Simulation summary

N interstitial near the SiO₂/Si₃N₄ interface, amorphous SiO₂ side of interface 1, depth 5.6 Å, bound to 1 O and 1 Si in the 0 charge state, 1 O and 2 Si in the -1 state
functional: DFT-HSE06
remark: one site in one model
net spin moment of the cell at charge -1: 0.00 Bohr magnetons
closest-neighbor bond length of the N atom, to O, charge state -1: 1.529 Å
IAO partial charge on N (charge state -1): -0.78 e

V_N with OH added near the Si₃N₄/Si(001) interface, z = 0.1 Å into Si, with z = 0 at interface 1
functional: DFT-HSE06
remark: one site in one model; the passivant doesn't stay bonded at the defect
net spin moment of the cell at charge -1: 1 Bohr magnetons
Hirshfeld spin population of the most spin-polarized atom, Si, charge state -1: 0.46 Bohr magnetons

in-layer Mo interstitial in free-standing MoSi₂N₄ monolayer
functional: DFT-HSE06
remark: the same atoms are lower as another defect; such sites, shapes and spins missed their lab check
total spin magnetisation (q = +2): 0.0 Bohr magnetons
total spin magnetisation (q = +1): 1 Bohr magnetons
total spin magnetisation (q = 0): 0.0 Bohr magnetons
total spin magnetisation (q = -1): 1 Bohr magnetons

single Mg impurity atom in glassy SiOₓ with x = 1.75, charge 0 e, most stable site in each amorphous cell, cell-averaged
functional: DFT-r2SCAN
remark: the glass is a bond-switching model
total magnetic moment: 0.0 Bohr magnetons

an O vacancy with added H near the interface of SiO2 on the polar faces of GaN, 5.8 Å into the amorphous SiO2 from interface 1, the Ga face, (0001), of GaN against SiO2
functional: DFT-HSE06
remark: one site in one model
net spin moment of the cell at charge -1: 0.00 Bohr magnetons
closest-neighbor bond length of the H atom, to Si, charge state -1: 1.467 Å
IAO partial charge on H (charge state -1): -0.19 e

H_i at the Si₃N₄/GaN interface for both polarities of GaN, within GaN at 2.3 Å from interface 1, formed by its Ga face (0001) and Si₃N₄, bonding changes from 1 N at charge +1 to 2 Ga at charge -1
functional: DFT-HSE06
remark: one site in one model
net spin moment of the cell at charge -1: 0.00 Bohr magnetons
closest-neighbor bond length of the H atom, to Ga, charge state -1: 1.698 Å
IAO partial charge on H (charge state -1): -0.23 e

an O vacancy near the interface of amorphous SiO2 on β-Ga2O3(-201), 3.0 Å into the β-Ga2O3 from interface 2, at a site bonded to 4 Ga
functional: DFT-HSE06
remark: one site in one model
net spin moment of the cell at charge 0: 0.00 Bohr magnetons
nearest Ga–Ga spacing across the vacancy for q = 0: 2.52 Å

nitrogen dangling bond with three Ga neighbours plus an added F atom, near the interface of SiO₂ grown on the polar faces of Al₀.₂₅Ga₀.₇₅N, at a depth of 1.1 Å in Al₀.₂₅Ga₀.₇₅N, measured from interface 2 between its N face (0001̄) and SiO₂
functional: DFT-HSE06
remark: one site in one model
net spin moment of the cell at charge +2: 0.00 Bohr magnetons
closest-neighbor bond length of the F atom, to N, charge state +2: 1.435 Å
IAO partial charge on F (charge state +2): -0.19 e

magnesium substituting for gallium near the interface of amorphous HfO₂ on amorphous InGa₃Zn₂O₈, site in the amorphous InGa₃Zn₂O₈ film, 0.5 Å off interface 2, CN = 4 (O)
functional: DFT-HSE06
remark: one site in one model
net spin moment of the cell at charge 0: 1 Bohr magnetons
closest-neighbor bond length of the Mg atom, to O, charge state 0: 1.986 Å
IAO partial charge on Mg (charge state 0): 1.66 e
Hirshfeld spin population of the most spin-polarized atom, O, charge state 0: 0.54 Bohr magnetons

V_Ga(H)_2 defect near the interface of an Al₂O₃ overlayer on GaN(0001), at a depth of 0.8 Å in GaN, measured from interface 1 between its Ga face (0001) and Al₂O₃
functional: DFT-HSE06
remark: one site in one model; a broken-symmetry spin state
net spin moment of the cell at charge +1: 0.00 Bohr magnetons
Hirshfeld spin population of the most spin-polarized atom, N, charge state +1: -0.77 Bohr magnetons

oxygen vacancy with incorporated nitrogen near the interface between amorphous Al₂O₃ and the amorphous InGaZnO₄ beneath it, 2.4 Å into the a-InGaZnO₄ from interface 1
functional: DFT-HSE06
remark: one site in one model; the defect moves or rebonds away from this site
net spin moment of the cell at charge +4: 1 Bohr magnetons
closest-neighbor bond length of the N atom, to O, charge state +4: 1.312 Å
IAO partial charge on N (charge state +4): 0.13 e
Hirshfeld spin population of the most spin-polarized atom, N, charge state +4: 0.51 Bohr magnetons

interstitial hydrogen near the interface between amorphous HfO₂ and the underlying amorphous SiO₂, site in a-HfO₂ at 1.8 Å from interface no. 1, bound to 1 O in the +1 state and to 2 Hf in the -1 state
functional: DFT-HSE06
remark: one site in one model
net spin moment of the cell at charge -1: 0.00 Bohr magnetons
closest-neighbor bond length of the H atom, to Hf, charge state -1: 1.832 Å
IAO partial charge on H (charge state -1): -0.19 e